We ran r²SCAN on hexagonal Sc₂Cu₃Zn (space group No. 194) and found that its 3d orbital population per Sc atom (occupied states) is 2.0, its centroid of the occupied Sc 3d PDOS (EF = 0) is -1.87 eV, its 3d orbital population per Cu atom (occupied states) is 9.7, its centroid of the occupied Cu 3d PDOS (EF = 0) is -3.29 eV, its 3d orbital population per Zn atom (occupied states) is 9.9 and its centroid of the occupied Zn 3d PDOS (EF = 0) is -7.32 eV.
When Sr2Rh4Sb3 (space group Cmce) is calculated with r²SCAN, the 4d orbital population per Rh atom (occupied states) is 8.6, the centroid of the occupied Rh 4d PDOS (EF = 0) is -2.28 eV, the 5s orbital population per Sb atom (occupied states) is 1.6, the centroid of the occupied Sb 5s PDOS (EF = 0) is -10.12 eV, the 5p orbital population per Sb atom (occupied states) is 3.5 and the centroid of the occupied Sb 5p PDOS (EF = 0) is -3.83 eV.